Computed values

Within PBEsol on HSE06 geometries, Au on the Ga site (AuGa) in GaAs (gallium(III) arsenide) (charge +1, spin 3/2, about C3v symmetry, nucleus: As with 4 Ga at 2.45 to 2.46 Å, 6.17 Å from the atom with the most spin, mean of 3 alike) (remark: the ground state is unsure; not a gapped ground state in this method; the isotropic part lacks core polarization; in a test radical the isotropic part was over 25% off the all-electron value) is found to have an isotropic ⁷⁵As hyperfine coupling a of 9.62 MHz and an axial ⁷⁵As hyperfine coupling b (A∥ = a + 2b) of 4.17 MHz.